Simulation summary

According to r2SCAN meta-GGA, Zr diffusion along the coincident-site Cu(111)/Al2O3(0001) heterointerface (Al-terminated α-Al2O3) (13:4 supercell match, relative rotation 13.9°, with the strain (-4.2% and -4.2%) applied to Al2O3) (remark: this method missed its lab check; an idealized interface; metastable, as the host can rebuild around the defect; the cell's two interfaces act on each other across the thin layer) has a migration barrier of the Zr interstitial or interstitialcy (along [-101]) of 1.50 eV and a migration barrier of the Zr interstitial or interstitialcy (along [1-21]) of 1.50 eV.